DFT results

formula, space group, case, theory, remark, maximum zone-center phonon frequency (no LO-TO splitting) [cm⁻¹]
sinoite (Si₂N₂O), -, -2% biaxial strain in the (010) plane, PET-OMat-S (machine-learned potential), without LO-TO splitting, 1077
orthorhombic W₂S₃Se, "Pmm2, no. 25", +2% uniaxial strain along [001], GFN1-xTB (tight binding), without LO-TO splitting, 439
hexagonal NaNbSe₂, "P6₃/mmc, no. 194", +2.4% biaxial strain in the (0001) plane, vdW-DF-cx, without LO-TO splitting, 301
KNaGa2Te4, I422, -, PBEsol, without LO-TO splitting, 223